Calculated properties

LiZn, (111) film, about 14 Å thick, with Cd for the outermost Zn
functional: PBEsol
E_vac − EF: 3.9 eV

Al1 Ge2 Sb1 Se5 (P3m1), atomically thin sheet, 2-layer
functional: r2SCAN
remark: doubtful
E_vac − EF: 4.0 eV